Simulation summary

CdGeN2 (cadmium germanium nitride) [P41212, tetragonal]
functional: G0W0 from r2SCAN
least direct gap by G0W0 from r2SCAN: 2.15 eV
excess of the least direct gap over the band gap by G0W0 from r2SCAN: 0.00 eV